Relaxed structures from a DFT study of interstitial Be at the threading edge (a-type) dislocation in AlN (P63mc)

They can include metastable forms and reference structures, such as a clean host or a free molecule. Learned potentials proposed many of the starting structures, and made any amorphous part.

The defect in the dipole's cell (Al340BeN340, charge +1, net moment 1 μB), relaxed in r2SCAN:
681
Lattice="26.4386 0 -0.0002 1.6211 26.9622 -0.0001 0 0 9.9566" pbc="T T T"
Al 20.718 13.587 0.001
Al 17.804 13.797 0.001
Al 14.888 14.01 0
Al 22.216 16.186 0.004
Al 19.345 16.462 0.008
Al 16.421 16.686 0.014
Al 13.476 16.865 0.003
Al 21.019 19.072 0.021
Al 18.064 19.342 0.043
Al 15.073 19.52 0.015
Al 12.039 19.632 0.001
Al 16.865 22.139 0.014
Al 13.705 22.269 0.005
Al 18.739 24.671 0.006
Al 15.44 24.848 0.004
Al 19.974 22.02 0.102
N 8.988 9.05 1.821
N 25.097 16.399 1.84
N 23.615 19.029 1.812
N 26.404 19.32 1.844
N 24.335 21.807 1.847
N 22.179 0.132 1.902
N 18.91 0.163 1.911
N 25.488 0.252 1.894
N 2.375 0.427 1.893
N 15.587 0.354 1.91
N 5.691 0.596 1.898
N 12.265 0.561 1.907
N 8.977 0.663 1.904
N 20.562 2.805 1.899
N 23.794 2.818 1.896
N 0.632 2.929 1.894
N 17.32 2.886 1.904
N 3.951 3.1 1.896
N 14.017 3.067 1.905
N 7.311 3.303 1.902
N 10.662 3.291 1.905
N 19.006 5.508 1.897
N 22.181 5.47 1.893
N 25.368 5.512 1.892
N 2.157 5.639 1.895
N 15.803 5.627 1.903
N 12.52 5.846 1.91
N 5.455 5.856 1.904
N 8.988 6.239 1.934
N 20.66 8.182 1.887
N 23.721 8.177 1.883
N 17.62 8.279 1.89
N 26.774 8.268 1.88
N 3.337 8.453 1.876
N 14.633 8.459 1.886
N 6.214 8.741 1.854
N 11.76 8.737 1.86
N 22.195 10.881 1.878
N 25.179 10.934 1.872
N 19.218 10.956 1.885
N 1.688 11.11 1.871
N 16.28 11.138 1.887
N 4.593 11.359 1.867
N 13.378 11.368 1.878
N 7.49 11.608 1.855
N 10.485 11.609 1.859
N 20.728 13.621 1.88
N 23.674 13.596 1.864
N 17.815 13.818 1.89
N 26.598 13.767 1.862
N 3.065 14.01 1.866
N 14.905 14.035 1.889
N 5.993 14.222 1.866
N 11.98 14.231 1.877
N 8.987 14.297 1.869
N 22.209 16.261 1.865
N 19.335 16.481 1.893
N 1.544 16.669 1.86
N 16.429 16.71 1.903
N 4.484 16.865 1.866
N 13.487 16.886 1.89
N 7.478 16.97 1.873
N 10.493 16.976 1.88
N 20.894 19.137 1.909
N 18.03 19.365 1.922
N 2.905 19.504 1.862
N 15.063 19.538 1.903
N 5.923 19.622 1.873
N 12.037 19.64 1.891
N 8.98 19.669 1.882
N 16.866 22.126 1.911
N 27.505 22.072 1.854
N 4.224 22.216 1.877
N 7.39 22.308 1.886
N 10.548 22.326 1.894
N 13.703 22.264 1.904
N 22.159 24.365 1.922
N 25.548 24.532 1.891
N 18.765 24.601 1.919
N 2.443 24.732 1.886
N 15.449 24.82 1.913
N 5.721 24.884 1.89
N 12.195 24.948 1.904
N 8.966 24.968 1.896
N 20.11 21.879 1.975
Al 25.093 18.158 2.437
Al 26.048 21.088 2.434
Al 18.93 1.988 2.481
Al 22.179 1.951 2.476
Al 25.456 2.051 2.474
Al 2.326 2.217 2.474
Al 15.633 2.161 2.483
Al 5.66 2.398 2.476
Al 12.303 2.369 2.483
Al 8.982 2.478 2.479
Al 20.585 4.609 2.48
Al 23.782 4.62 2.477
Al 0.57 4.722 2.477
Al 17.38 4.691 2.482
Al 3.845 4.887 2.479
Al 14.121 4.862 2.485
Al 7.208 5.094 2.5
Al 10.767 5.084 2.503
Al 19.108 7.307 2.485
Al 22.189 7.267 2.481
Al 25.278 7.309 2.479
Al 1.908 7.429 2.48
Al 16.056 7.423 2.488
Al 4.907 7.62 2.483
Al 13.066 7.614 2.489
Al 7.73 7.925 2.491
Al 10.241 7.92 2.493
Al 20.686 9.972 2.484
Al 23.704 9.966 2.478
Al 17.693 10.074 2.487
Al 26.707 10.06 2.475
Al 3.224 10.248 2.473
Al 14.748 10.258 2.485
Al 6.124 10.514 2.471
Al 11.849 10.513 2.478
Al 8.987 10.748 2.473
Al 19.219 12.737 2.489
Al 22.197 12.656 2.48
Al 25.183 12.713 2.47
Al 1.683 12.901 2.467
Al 16.292 12.932 2.488
Al 4.592 13.144 2.469
Al 13.381 13.155 2.484
Al 7.506 13.356 2.475
Al 10.467 13.358 2.48
Al 20.717 15.382 2.492
Al 23.695 15.355 2.467
Al 26.614 15.547 2.459
Al 17.811 15.602 2.496
Al 3.073 15.799 2.464
Al 14.9 15.824 2.493
Al 6.006 15.993 2.472
Al 11.963 16.003 2.486
Al 8.985 16.064 2.479
Al 22.244 17.996 2.47
Al 19.376 18.241 2.51
Al 1.495 18.459 2.456
Al 16.479 18.496 2.509
Al 4.447 18.648 2.466
Al 7.462 18.748 2.474
Al 13.514 18.668 2.492
Al 10.498 18.755 2.482
Be 23.643 20.5 2.494
Al 18.324 21.123 2.516
Al 2.695 21.28 2.454
Al 15.224 21.319 2.495
Al 5.832 21.404 2.466
Al 12.1 21.425 2.484
Al 8.97 21.453 2.476
Al 23.944 23.582 2.454
Al 20.392 23.703 2.509
Al 27.283 23.842 2.455
Al 17.034 23.912 2.498
Al 4.122 23.999 2.464
Al 7.36 24.097 2.472
Al 10.57 24.117 2.479
Al 13.782 24.054 2.488
Al 22.169 26.233 2.478
Al 25.486 26.334 2.47
Al 18.827 26.419 2.484
Al 2.376 26.517 2.469
Al 15.5 26.622 2.486
Al 5.687 26.677 2.471
Al 8.964 26.768 2.476
Al 12.218 26.75 2.481
Al 21.244 20.683 2.904
N 22.904 20.667 3.994
N 7.7 7.833 4.343
N 10.273 7.828 4.345
N 8.988 10.718 4.329
N 23.689 15.34 4.342
N 26.613 15.538 4.345
N 22.144 17.939 4.331
N 25.026 18.159 4.311
N 1.463 18.445 4.346
N 18.925 2.005 4.393
N 22.177 1.965 4.388
N 25.456 2.075 4.383
N 2.326 2.244 4.384
N 15.632 2.183 4.394
N 5.663 2.424 4.391
N 12.301 2.392 4.397
N 8.983 2.499 4.394
N 20.586 4.619 4.384
N 23.781 4.632 4.381
N 0.566 4.739 4.38
N 17.383 4.703 4.388
N 3.84 4.908 4.385
N 14.126 4.88 4.392
N 7.224 5.125 4.395
N 10.753 5.114 4.397
N 19.113 7.303 4.377
N 22.189 7.267 4.374
N 25.272 7.309 4.37
N 1.893 7.423 4.367
N 16.07 7.412 4.376
N 4.875 7.595 4.361
N 13.098 7.587 4.368
N 20.683 9.963 4.372
N 23.704 9.959 4.366
N 26.711 10.049 4.362
N 17.687 10.058 4.375
N 3.229 10.23 4.361
N 14.743 10.237 4.374
N 6.129 10.485 4.351
N 11.846 10.484 4.359
N 22.193 12.645 4.364
N 19.202 12.717 4.375
N 25.19 12.7 4.354
N 1.695 12.885 4.356
N 16.276 12.909 4.379
N 4.606 13.124 4.356
N 13.368 13.134 4.372
N 7.514 13.336 4.35
N 10.46 13.338 4.355
N 20.688 15.353 4.369
N 17.788 15.577 4.386
N 3.079 15.783 4.354
N 14.888 15.806 4.383
N 6.012 15.98 4.357
N 11.955 15.989 4.371
N 8.984 16.053 4.362
N 19.331 18.21 4.396
N 16.475 18.485 4.4
N 4.434 18.64 4.359
N 7.458 18.745 4.367
N 13.513 18.659 4.386
N 10.496 18.75 4.375
N 18.327 21.131 4.414
N 25.912 21.076 4.362
N 2.651 21.283 4.369
N 15.232 21.321 4.404
N 5.82 21.41 4.373
N 12.105 21.429 4.389
N 8.969 21.459 4.38
N 23.897 23.642 4.376
N 20.381 23.663 4.416
N 17.043 23.922 4.415
N 27.259 23.852 4.374
N 4.114 24.016 4.377
N 7.36 24.113 4.382
N 10.574 24.131 4.389
N 13.788 24.067 4.399
N 22.151 26.246 4.399
N 18.825 26.437 4.398
N 25.48 26.359 4.386
N 2.372 26.542 4.382
N 15.501 26.643 4.4
N 5.688 26.701 4.384
N 8.967 26.788 4.388
N 12.22 26.769 4.394
Al 5.441 5.866 4.939
Al 12.53 5.854 4.944
Al 8.983 6.297 4.862
Al 8.987 8.991 4.942
Al 25.092 16.389 4.949
Al 23.505 19.009 4.887
Al 26.347 19.291 4.941
Al 24.157 21.841 4.888
Al 18.904 0.204 4.971
Al 22.182 0.162 4.963
Al 25.492 0.283 4.961
Al 15.576 0.393 4.975
Al 2.376 0.456 4.961
Al 5.691 0.62 4.963
Al 12.258 0.589 4.971
Al 8.974 0.685 4.966
Al 20.563 2.827 4.966
Al 23.799 2.841 4.962
Al 17.317 2.914 4.968
Al 0.634 2.956 4.96
Al 3.95 3.128 4.959
Al 14.014 3.096 4.966
Al 7.31 3.33 4.956
Al 10.658 3.32 4.959
Al 19.011 5.518 4.966
Al 22.184 5.481 4.964
Al 25.366 5.526 4.96
Al 15.811 5.638 4.962
Al 2.148 5.653 4.955
Al 20.661 8.178 4.969
Al 23.722 8.175 4.965
Al 17.622 8.268 4.972
Al 26.773 8.263 4.962
Al 3.331 8.439 4.962
Al 14.638 8.441 4.971
Al 6.217 8.706 4.955
Al 11.755 8.701 4.959
Al 19.209 10.935 4.976
Al 22.196 10.867 4.97
Al 25.187 10.921 4.963
Al 1.699 11.093 4.96
Al 16.267 11.112 4.975
Al 4.606 11.335 4.959
Al 13.364 11.342 4.97
Al 7.501 11.578 4.96
Al 10.472 11.578 4.964
Al 20.715 13.587 4.979
Al 23.682 13.575 4.963
Al 17.794 13.783 4.983
Al 26.611 13.751 4.956
Al 3.082 13.987 4.956
Al 14.884 14.007 4.978
Al 6.006 14.201 4.96
Al 11.962 14.207 4.972
Al 8.985 14.279 4.964
Al 22.197 16.206 4.965
Al 19.304 16.42 5.005
Al 1.55 16.647 4.95
Al 16.406 16.68 4.991
Al 4.49 16.848 4.959
Al 13.469 16.865 4.982
Al 7.478 16.957 4.964
Al 10.484 16.963 4.972
Al 18.005 19.339 5.021
Al 2.879 19.489 4.955
Al 15.049 19.523 4.997
Al 5.913 19.616 4.963
Al 12.029 19.633 4.98
Al 8.974 19.666 4.97
Al 16.828 22.139 5.018
Al 27.44 22.066 4.959
Al 4.205 22.223 4.96
Al 7.383 22.317 4.965
Al 10.542 22.334 4.973
Al 13.691 22.272 4.987
Al 22.158 24.421 4.975
Al 25.542 24.56 4.957
Al 18.737 24.66 5.001
Al 2.436 24.752 4.958
Al 5.719 24.905 4.962
Al 15.436 24.851 4.985
Al 8.963 24.986 4.967
Al 12.189 24.968 4.974
Al 20.833 18.941 5.111
Al 19.889 21.965 5.11
N 6.213 8.741 6.832
N 11.76 8.738 6.838
N 8.988 9.05 6.799
N 25.18 10.931 6.849
N 1.688 11.111 6.849
N 4.593 11.36 6.845
N 7.49 11.608 6.834
N 10.485 11.609 6.838
N 23.676 13.586 6.839
N 26.595 13.77 6.841
N 3.064 14.012 6.845
N 5.992 14.223 6.844
N 8.987 14.297 6.847
N 22.207 16.216 6.824
N 25.085 16.404 6.826
N 1.538 16.671 6.838
N 4.48 16.866 6.845
N 23.555 19.011 6.762
N 26.367 19.313 6.818
N 2.886 19.501 6.84
N 24.052 21.779 6.818
N 22.173 0.132 6.88
N 18.905 0.177 6.889
N 25.48 0.244 6.874
N 2.371 0.421 6.872
N 15.583 0.364 6.888
N 5.689 0.593 6.876
N 12.265 0.561 6.886
N 8.977 0.662 6.882
N 20.562 2.807 6.877
N 23.794 2.817 6.874
N 0.63 2.926 6.873
N 17.318 2.89 6.883
N 3.949 3.098 6.875
N 14.015 3.07 6.883
N 7.311 3.302 6.88
N 10.661 3.291 6.884
N 19.006 5.509 6.876
N 22.182 5.47 6.871
N 25.368 5.512 6.87
N 2.156 5.638 6.874
N 15.802 5.628 6.882
N 12.519 5.847 6.888
N 5.455 5.856 6.882
N 8.988 6.239 6.912
N 20.66 8.182 6.865
N 23.721 8.177 6.861
N 17.619 8.279 6.868
N 26.774 8.267 6.858
N 3.337 8.453 6.855
N 14.633 8.46 6.865
N 22.195 10.879 6.856
N 19.217 10.955 6.863
N 16.281 11.141 6.867
N 13.378 11.369 6.857
N 20.724 13.613 6.857
N 17.819 13.827 6.873
N 14.906 14.037 6.867
N 11.98 14.231 6.855
N 19.348 16.508 6.891
N 16.432 16.714 6.88
N 13.488 16.885 6.869
N 7.476 16.97 6.851
N 10.493 16.976 6.859
N 20.97 19.166 6.915
N 18.049 19.375 6.902
N 15.071 19.536 6.885
N 5.916 19.621 6.852
N 12.039 19.639 6.871
N 8.978 19.669 6.861
N 20.023 21.941 6.908
N 27.415 22.045 6.857
N 16.873 22.116 6.917
N 4.199 22.209 6.859
N 7.383 22.306 6.865
N 10.547 22.325 6.874
N 13.706 22.261 6.887
N 22.136 24.389 6.898
N 25.516 24.508 6.874
N 18.753 24.634 6.908
N 2.426 24.717 6.866
N 15.448 24.821 6.893
N 5.715 24.88 6.869
N 12.195 24.947 6.883
N 8.964 24.967 6.875
Al 6.124 10.514 7.45
Al 25.185 12.709 7.448
Al 1.682 12.903 7.446
Al 4.591 13.145 7.448
Al 23.696 15.339 7.446
Al 26.608 15.553 7.437
Al 3.069 15.802 7.443
Al 22.229 17.925 7.449
Al 25.046 18.178 7.407
Al 1.469 18.462 7.432
Al 4.434 18.649 7.443
Al 22.658 20.529 7.434
Al 25.875 21.052 7.398
Al 2.65 21.273 7.431
Al 5.82 21.402 7.444
Al 23.87 23.587 7.433
Al 27.255 23.826 7.437
Al 4.113 23.994 7.443
Al 25.474 26.322 7.447
Al 2.369 26.508 7.447
Al 5.684 26.674 7.45
Al 18.928 1.995 7.459
Al 22.178 1.95 7.454
Al 25.453 2.046 7.452
Al 2.324 2.214 7.453
Al 15.63 2.166 7.461
Al 5.659 2.396 7.455
Al 12.303 2.37 7.461
Al 8.982 2.477 7.458
Al 20.586 4.611 7.458
Al 23.783 4.619 7.455
Al 0.569 4.72 7.455
Al 17.379 4.694 7.461
Al 3.844 4.885 7.458
Al 14.119 4.864 7.464
Al 7.207 5.093 7.478
Al 10.766 5.084 7.482
Al 19.107 7.307 7.463
Al 22.189 7.267 7.459
Al 25.278 7.308 7.457
Al 1.908 7.429 7.458
Al 16.055 7.424 7.467
Al 4.907 7.619 7.461
Al 13.066 7.615 7.467
Al 7.731 7.925 7.47
Al 10.241 7.92 7.471
Al 20.686 9.971 7.462
Al 23.704 9.965 7.456
Al 17.693 10.074 7.466
Al 26.708 10.059 7.453
Al 3.224 10.249 7.452
Al 14.749 10.26 7.463
Al 11.849 10.514 7.456
Al 8.987 10.748 7.451
Al 19.217 12.735 7.468
Al 22.197 12.652 7.457
Al 16.294 12.938 7.468
Al 13.382 13.156 7.462
Al 7.506 13.356 7.454
Al 10.467 13.358 7.458
Al 20.713 15.371 7.472
Al 17.82 15.62 7.48
Al 14.904 15.827 7.471
Al 6.004 15.995 7.45
Al 11.964 16.003 7.464
Al 8.984 16.065 7.457
Al 19.435 18.31 7.51
Al 16.503 18.504 7.485
Al 7.458 18.749 7.452
Al 13.521 18.668 7.471
Al 10.498 18.755 7.46
Al 18.429 21.144 7.482
Al 15.238 21.317 7.476
Al 12.103 21.424 7.464
Al 8.967 21.453 7.454
Al 20.377 23.659 7.462
Al 17.043 23.911 7.47
Al 7.357 24.095 7.45
Al 10.57 24.116 7.458
Al 13.784 24.053 7.466
Al 22.155 26.239 7.455
Al 18.823 26.431 7.464
Al 15.501 26.622 7.463
Al 12.218 26.749 7.46
Al 8.964 26.767 7.454
N 25.273 7.308 9.349
N 1.893 7.422 9.345
N 4.875 7.595 9.339
N 13.099 7.588 9.347
N 7.7 7.833 9.321
N 10.274 7.829 9.323
N 23.705 9.958 9.344
N 26.712 10.046 9.34
N 3.23 10.229 9.339
N 6.129 10.485 9.33
N 11.847 10.485 9.337
N 8.988 10.718 9.307
N 22.194 12.642 9.343
N 25.195 12.693 9.333
N 1.697 12.883 9.334
N 4.607 13.124 9.334
N 13.372 13.136 9.35
N 7.516 13.337 9.328
N 10.462 13.339 9.334
N 23.701 15.32 9.323
N 20.702 15.351 9.35
N 26.621 15.534 9.321
N 3.082 15.783 9.332
N 6.014 15.98 9.335
N 11.961 15.99 9.349
N 8.987 16.054 9.34
N 22.222 17.884 9.316
N 25.047 18.155 9.283
N 1.468 18.446 9.323
N 4.436 18.64 9.336
N 7.461 18.745 9.345
N 25.861 21.06 9.317
N 2.642 21.28 9.34
N 5.818 21.41 9.35
N 18.927 2.007 9.372
N 22.178 1.966 9.366
N 25.454 2.072 9.361
N 2.325 2.243 9.362
N 15.631 2.186 9.373
N 5.663 2.423 9.369
N 12.301 2.392 9.376
N 8.983 2.499 9.373
N 20.586 4.619 9.362
N 23.781 4.632 9.359
N 0.566 4.738 9.358
N 17.383 4.704 9.367
N 3.84 4.907 9.363
N 14.126 4.881 9.371
N 7.223 5.125 9.373
N 10.753 5.115 9.375
N 19.113 7.304 9.355
N 22.189 7.267 9.352
N 16.071 7.413 9.355
N 20.683 9.963 9.35
N 17.688 10.059 9.354
N 14.746 10.24 9.352
N 19.205 12.72 9.353
N 16.284 12.919 9.357
N 17.816 15.605 9.367
N 14.9 15.812 9.362
N 19.447 18.288 9.392
N 16.52 18.494 9.38
N 13.53 18.66 9.365
N 10.503 18.751 9.353
N 22.62 20.603 9.351
N 18.447 21.14 9.427
N 15.26 21.318 9.385
N 12.114 21.428 9.368
N 8.971 21.459 9.358
N 23.876 23.607 9.368
N 20.394 23.69 9.41
N 17.053 23.924 9.391
N 27.252 23.85 9.35
N 4.111 24.015 9.354
N 7.36 24.112 9.36
N 10.575 24.13 9.367
N 13.793 24.065 9.378
N 22.155 26.249 9.38
N 25.475 26.35 9.362
N 18.826 26.449 9.382
N 2.37 26.539 9.358
N 15.503 26.642 9.379
N 5.687 26.7 9.362
N 8.967 26.787 9.367
N 12.221 26.768 9.373
Al 8.983 6.297 9.841
Al 22.184 0.163 9.941
Al 25.49 0.279 9.937
Al 2.375 0.455 9.939
Al 5.691 0.62 9.94
Al 12.259 0.588 9.949
Al 8.975 0.684 9.944
Al 20.565 2.828 9.945
Al 23.799 2.841 9.94
Al 17.317 2.914 9.946
Al 0.634 2.955 9.938
Al 3.95 3.127 9.937
Al 14.013 3.097 9.945
Al 7.31 3.33 9.934
Al 10.658 3.319 9.937
Al 19.011 5.519 9.944
Al 22.184 5.481 9.942
Al 25.366 5.525 9.938
Al 15.811 5.639 9.941
Al 2.148 5.652 9.933
Al 5.441 5.865 9.917
Al 12.53 5.855 9.922
Al 20.661 8.178 9.947
Al 23.722 8.174 9.943
Al 26.773 8.261 9.94
Al 3.332 8.439 9.94
Al 14.638 8.443 9.949
Al 6.218 8.705 9.933
Al 11.755 8.702 9.938
Al 8.988 8.991 9.921
Al 22.196 10.865 9.948
Al 25.189 10.917 9.942
Al 1.7 11.092 9.938
Al 4.607 11.335 9.937
Al 13.365 11.343 9.949
Al 7.502 11.578 9.938
Al 10.473 11.579 9.942
Al 23.687 13.565 9.944
Al 26.613 13.748 9.933
Al 3.083 13.987 9.934
Al 6.007 14.201 9.938
Al 11.964 14.208 9.95
Al 8.986 14.279 9.942
Al 25.099 16.384 9.917
Al 1.553 16.648 9.927
Al 4.492 16.849 9.936
Al 7.48 16.958 9.942
Al 10.488 16.963 9.95
Al 23.549 18.987 9.918
Al 26.354 19.294 9.911
Al 2.882 19.49 9.932
Al 5.915 19.616 9.94
Al 8.978 19.665 9.947
Al 24.12 21.795 9.923
Al 27.423 22.06 9.906
Al 4.201 22.222 9.933
Al 7.383 22.317 9.942
Al 25.536 24.547 9.933
Al 2.434 24.749 9.935
Al 5.719 24.904 9.94
Al 8.964 24.985 9.945
Al 18.908 0.206 9.95
Al 15.576 0.396 9.953
Al 17.622 8.27 9.95
Al 19.21 10.937 9.954
Al 16.27 11.117 9.953
Al 10.547 22.333 9.951
Al 22.169 24.425 9.953
Al 12.192 24.966 9.952
